First-principles data

hybrid DFT (HSE06) run on Li2Cu2PuS4 (C2/m, No. 12) finished: calculated least direct gap = 1.04 eV
GW (G₀W₀@r2SCAN) run on Ag2MgF4 (Cmmm, No. 65) finished: calculated least direct gap = 4.53 eV, quasiparticle weight at valence top = 0.77, quasiparticle weight at conduction bottom = 0.85, calculated band gap with spin-orbit coupling = 4.06 eV, calculated least direct gap with spin-orbit coupling = 4.46 eV
hybrid DFT (HSE06) run on C24H18CuN8O2 (P-1, No. 2) finished: calculated least direct gap = 2.70 eV
hybrid DFT (HSE06) run on Sr2ThHfP4 (P2/m, No. 10) finished: calculated least direct gap = 0.23 eV, calculated band gap with spin-orbit coupling = 0.18 eV, calculated least direct gap with spin-orbit coupling = 0.18 eV
hybrid DFT (HSE06) run on LiPu2Cl6 (P21/c) finished: calculated least direct gap = 0.32 eV
GW (G₀W₀@r2SCAN) run on Bi2WO4(TeO3)2 (C2/c, No. 15) finished: calculated least direct gap = 4.42 eV, quasiparticle weight at valence top = 0.77, quasiparticle weight at conduction bottom = 0.81, calculated band gap with spin-orbit coupling = 4.04 eV, calculated least direct gap with spin-orbit coupling = 4.16 eV
hybrid DFT (HSE06) run on BrCl (Cmcm, No. 63) finished: calculated least direct gap = 3.07 eV, calculated band gap with spin-orbit coupling = 2.95 eV
hybrid DFT (HSE06) run on C10H14FN5O5 (P21, No. 4) finished: calculated least direct gap = 4.85 eV, calculated band gap with spin-orbit coupling = 4.85 eV